Calculated properties

PET-OMat-S (machine-learned potential) run on In2AsSb [P3m1], +3% uniaxial strain along [0001] finished: mean atomic volume = 33.7 Å^3/atom
DFT-PBEsol run on TaVC2 [P4/mmm] finished: mean atomic volume = 10.0 Å^3/atom
PET-MAD-S 1.6 (machine-learned potential) run on In4Al4P4Sb3As [R3m] finished: mean atomic volume = 26.6 Å^3/atom
DFT-r2SCAN run on SmRh2InBi [I4mm] finished: DOS within ~0.2 eV of E_F = 1.119 states/eV per atom, electron spin polarization in an energy window around E_F = 62.24 %, maximum local spin moment = 5.422 μB